gaseous GaFCl⁺, singlet, cation of: chlorofluorogallium by ωB97X-D3(BJ) => Hirshfeld charge q(Ga) 1.07 e, Hirshfeld charge q(F) -0.16 e, Hirshfeld charge q(Cl) 0.09 e
Ba-doped polar orthorhombic ZrO2 (Pca2₁) with Ba on 3.12% of cation sites and charge-compensating vacancies on 1.56% of O sites, single-domain (111) epitaxial film at -2% in-plane biaxial strain, single Zr31BaO63 SQS, 1 ∥ long axis, 3 ∥ polarization defined relative to the fluorite phase by LDA (remark: not checked against measurements) => stiffness coefficient C11 414 GPa, stiffness coefficient C22 358 GPa, stiffness coefficient C33 328 GPa, stiffness coefficient C23 117 GPa, stiffness coefficient C13 136 GPa, stiffness coefficient C12 176 GPa
aqueous reaction HF + H15FOSi10 (SMILES O[Si]1(F)[SiH]2[SiH2][SiH]3[SiH2][SiH]([SiH2]2)[SiH2][SiH]1[SiH2]3) → H16F2OSi10 (SMILES O[Si](F)(F)[SiH]1[SiH2][SiH]2[SiH2][SiH2][SiH2][SiH]([SiH2]2)[SiH2]1), un-ionized molecules at 1 M in pure water, without explicit solvation by ωB97M-V/C-PCM//B3LYP-D4 (remark: checked against only a few measurements) => reaction Gibbs energy Δ_rG at 25 °C -110.9 kJ/mol
non-crystalline In–Ga–Zn oxide with [In]:[Ga]:[Zn] = 1:3:6, O atom (bonded to 1 In, 1 Ga and 1 Zn; 3.91 Å from the defect) at an O vacancy holding two H (charge +2; as one H on metal and a hydroxyl; the missing O was bonded to 1 In, 1 Ga and 1 Zn; nearest metals Ga at 2.1 Å, Zn at 2.5 Å, In at 2.7 Å, Zn at 3.3 Å and Ga at 3.5 Å) by r²SCAN (remark: not checked against measurements; a learned potential made the glass; without the cell's charged background, about 0.2 eV higher per unit of positive charge; with the core hole its sign may differ) => O 1s binding energy shift without final-state effects, relative to the O average in the defect-free film 0.27 eV, O 1s binding energy shift without final-state effects, relative to the same atom in the absence of the defect 0.25 eV
AlI* on Al/Ni-terminated NiAl(110) precovered with 7.5 Cl*/nm², surface cell area 0.94 nm² by rev-vdW-DF2 => d_min(Al–Ni), adsorbate Al to surface Ni 2.34 Å, nearest-neighbour distance from adsorbate Al to surface Al 3.09 Å, Al-I bond length of the adsorbed species 2.52 Å
gas-phase reaction Ru(dmap)3 → Ru(dmap)2 + dmap, dmap: 1-dimethylamino-2-propoxo by r²SCAN-D4//PBE0-D3(BJ) (remark: not checked against measurements; a ground state's spin is unsure) => bond strength as the dissociation enthalpy at T = 298 K 250.9 kJ/mol
bare (100)-oriented Si0.5Ge0.5 surface reconstructed into a p(2×2) pattern of tilted dimers, Si2H6 adsorbed, 1.22 nm² supercell by transition-state theory on r²SCAN+rVV10 (remark: not checked against measurements; one random arrangement of the alloy) => Arrhenius activation energy E_a,des for desorption of the intact molecule, T = 250 °C 0.54 eV, log10(A_des / s⁻¹) for molecular desorption at 250 °C 15.8, log10(k_des/s⁻¹) for molecular desorption at 150 °C 9.4, log10(k_des/s⁻¹) for molecular desorption at 250 °C 10.6, log10(k_des/s⁻¹) for molecular desorption at 350 °C 11.5, log10(k_des/s⁻¹) for molecular desorption at 450 °C 12.0
cubic carborundum [F-43m], 60° perfect dislocation, Burgers vector 1/2⟨110⟩, line along ⟨110⟩, glide plane (111), core structure: Si core: glide set, with a 5/7 ring and its core atoms paired along the line; C core: glide set, with a 5/7 ring and a single period, dipole array with cores 15 Å apart by HSE06 on r²SCAN geometries (remark: this method missed its lab check) => topmost filled level over both cores, measured from the top of the bulk valence band, at a bulk gap of 2.23 eV 1.04 eV, lowest unoccupied state above the bulk valence band maximum, over both dislocation cores, for a bulk band gap of 2.23 eV 2.08 eV
bare TiN(100), C atom (bonded to 2 H, C and Ga, and to Ti of the surface; one of 2 alike) of intact adsorbed GaEt3, coverage 0.86 per nm² by r²SCAN on r²SCAN+rVV10 geometries => ground-state QTAIM charge of C -0.39 e, peak-to-peak variation of the initial-state carbon 1s shift among like atoms 0.08 eV
clean NiSi(010) surface (indexed in Pnma with b as the shortest axis), Al atom (in CH3Al; bonded to C, and to Ni and 2 Si of the surface) of reacted AlHMe2 (split into CH4Al (on Ni and Si) and CH3 (on Si)), surface concentration Γ = 0.89 nm⁻² by r²SCAN ΔSCF on r²SCAN+rVV10 geometries (remark: its lab check passed, but had no case like this; the thin slab distorts; the surface is metastable, as it has a lower form; its calibration, in a metal, may not carry over; other products may be lower) => Al 2p3/2 core-level binding energy (CLBE, Fermi-level reference, aligned to one measured peak) 72.47 eV
polycrystalline L12 Al3Sc interconnect line with a 1 nm nonconducting liner, aspect ratio 2, 295 K, diffuse walls, grain length = line width by LAK + a Boltzmann-Landauer line model (remark: not checked against measurements; some of the line model's inputs missed their lab checks; the grain boundaries' resistance may depend on the cell) => line resistance (8 nm trench width) 5810 Ω/μm, line resistance (10 nm trench width) 2700 Ω/μm, line resistance (15 nm trench width) 738 Ω/μm, line resistance (20 nm trench width) 311 Ω/μm, line resistance (50 nm trench width) 25.4 Ω/μm, line resistance (12 nm trench width) 1490 Ω/μm
planar-constrained hexagonal h-GaN with 16.7% of the cations replaced by Zn and 8.33% by Ta, zero stress, one Ga36Zn8Ta4N48 special quasirandom structure (SQS) by r²SCAN (remark: not checked against measurements) => ΔE relative to wurtzite 380.3 meV per formula unit